Calculated properties

When orthorhombic TlCuHfS3 (Cmcm, orthorhombic) is calculated with r2SCAN+SOC (remark: doubtful: it includes the strain energy of another functional's geometry), the formation energy is -1.15 eV per atom.
When a (110)-cut slab of PdNi4 (about 8 Å thick ({210} on the underlying cubic axes), with Co for the outermost Ni) is calculated with GGA-PBEsol, the net magnetic moment is 0.88 μB per atom.
We ran HSE06 hybrid DFT on a neutral Cu-on-Ag antisite (site 1 of 4) in Ag7Cu (P-1) (24-atom cell) (remark: doubtful: the k-mesh, or the interpolation on it, may be too coarse) and found that its density of states within about 0.4 eV of the Fermi level is 0.209 states/eV per atom.
When a sheet of MoReS3Te (Pmn21) (4 layers) is calculated with HSE06+D3(BJ), the calculated band gap is 0.00 eV.
We ran r2SCAN meta-GGA on the (11-20) surface of Mg4PtSi2 (R-3m) (6.6 Å film) and found that its calculated band gap is 0.00 eV.
When an In(Ga)⁰ center (site 2 of 5) in monoclinic ordered In0.375Ga0.625Se0.75S0.25 (Pm, monoclinic) (32-atom cell) is calculated with HSE06+D3(BJ), the calculated widest gap near the Fermi level is 1.582 eV and the calculated gap between filled and empty levels is 1.582 eV.
We ran GGA-PBEsol on a Nb(Ag)⁰ center in rhombohedral Nb3Mo3AgAl (R3, rhombohedral) (32-atom cell, from the pure elements) and found that its formation energy is -1.11 eV.
When orthorhombic ordered YP0.75Sb0.25 (Cmmm, orthorhombic) is calculated with GGA-PBEsol, the density of states within about 0.4 eV of the Fermi level is 0.153 states/eV per atom.